{"formula": "BaB6", "sg": "Pm-3m, No. 221", "xc": "r2SCAN", "heat of formation [eV/atom]": -0.48, "observed": "formation enthalpy = -79.6 kcal/mol (298 K)"}
{"formula": "eskolaite (Cr2O3)", "xc": "HSEsol", "calculated bandgap [eV]": 4.43, "observed": "band gap = 3.4 eV"}
{"formula": "hcp Hf", "sg": "P63/mmc, No. 194", "xc": "r²SCANh", "a [angstrom]": 3.205, "c-axis length [angstrom]": 5.063, "observed": "a = 3.188, c = 5.042 Å (hexagonal, 293 K)"}
{"formula": "calcite-type VBO3", "sg": "R-3c, No. 167", "xc": "r²SCAN+rVV10", "energy required to separate the solid into free neutral atoms [eV/atom]": 6.64}